DFT results

ordered TaW₀.₅Mo₀.₅P₂ (space group P6̄m2), (112̄0) slab, 4.9 Å thick film
functional: r2SCAN+rVV10
near-Fermi-level density of states (DOS, window half-width ≈ 0.2 eV): 0.533 states/eV per atom

HfZrS2Se2 (space group C2/m)
functional: r2SCAN+rVV10
calculated minimum direct band gap: 1.057 eV

La₂AsSe (space group I4₁/amd), (001) slab, 12.1 Å thick film
functional: HSE06
remark: doubtful
work function: 2.6 eV

CaZnSi (space group P6₃/mmc), neutral missing Si atom, 24-atom supercell, elemental reference states
functional: r2SCAN-L
remark: doubtful: it includes the strain energy of another functional's geometry
defect formation enthalpy ΔH_f: 2.1 eV

Cu₂HgGeSe₂Te₂ (space group Fmm2)
functional: SevenNet-l3i5 (machine-learned potential)
bulk modulus: 50 GPa

Ga₃Al₂N₂P₃ (space group I4̄m2), neutral N-on-P antisite (next to 4 Al), 50-atom supercell, elemental reference states
functional: LDA
remark: doubtful: it includes the strain energy of another functional's geometry
defect formation enthalpy ΔH_f: -1.5 eV

CaAg₂Ga₂ (space group P4/nmm)
functional: SevenNet-0 (machine-learned potential)
formation energy: -0.3 eV/atom

PtIn5 (space group Fmmm), Sn substituting for In (site 2 of 3), 1 in 20
functional: r2SCAN
remark: doubtful
substitutional energy: 0.4 eV